Simulation summary

benzene adsorbed on α-quartz SiO2(0001) with 9.7 geminal silanols per nm², coverage 0.70 per nm², intact by r2SCAN+rVV10 -> deformation energy of the surface 0.02 eV, deformation energy of the adsorbate 0.00 eV, interaction energy of the deformed adsorbate and surface -0.38 eV, nonlocal dispersion term of the adsorption energy -0.23 eV
CH4 on the Co/Si-terminated (100) surface of CoSi by RPBE//rev-vdW-DF2 (remark: the same calculation in rev-vdW-DF2 missed its lab check) -> adsorption energy (negative if bound) 0.13 eV